Simulation summary

- Bi₃ScS₆ (001) surface [P2₁/m, no. 11], d_slab = 11.0 Å: DFT (PBEsol) average nearest-neighbor distance 2.600 Å, film thickness measured between the outermost atomic centers 9.258 Å, minimum interatomic distance 2.544 Å
- stannite HgCu₂GeS₄, titanium incorporated on the mercury sublattice, substituted fraction x = 1/5: SOGGA (remark: doubtful: it includes the strain energy of another functional's geometry) ΔE_sub -1.32 eV
- SnHfSrRaO₆ [F-43m, no. 216], niobium incorporated on the hafnium sublattice, substituted fraction x = 1/4: DFT (r2SCAN) cell length a 8.276 Å, doped-site bond distance d_avg, averaged over the 6 nearest neighbours 2.059 Å, volumetric strain based on volume per atom -0.254 %
- Nb3Ir5 [Amm2]: DFT (PBEsol) near-Fermi-level density of states (DOS, window half-width ≈ 0.4 eV) 0.670 states/eV per atom, polycrystalline shear modulus in the Voigt-Reuss-Hill approximation 153.5 GPa, modulus of elasticity (Hill average) 394.1 GPa, largest normal-mode wavenumber at the simulation cell's Brillouin-zone center 276.8 cm⁻¹, polycrystalline Poisson's ratio ν (Hill average) 0.284, speed of sound (longitudinal, polycrystalline) 5.465 km s⁻¹